La2Sn2O7 pyrochlore
functional: r2SCAN
density: 6.75 g/cm3
energy above the lowest-energy combination of other phases: -120 meV per atom
atomization energy per atom: 5.93 eV/atom

LiAl7Si2N10 (P21)
functional: r2SCAN
density: 3.22 g/cm3
energy above the lowest-energy combination of other phases: 17 meV per atom
atomization energy per atom: 5.72 eV/atom

BaCaCu2P2 (No. 164)
functional: r2SCAN
density: 4.91 g/cm3
energy above the lowest-energy combination of other phases: 5 meV per atom
atomization energy per atom: 4.05 eV/atom
density of states at the Fermi energy: 0.15 per eV per atom

FeCoAlSi (No. 216)
functional: r2SCAN
density: 6.60 g/cm3
energy above the lowest-energy combination of other phases: 20 meV per atom
atomization energy per atom: 4.81 eV/atom
density of states at the Fermi energy: 0.21 per eV per atom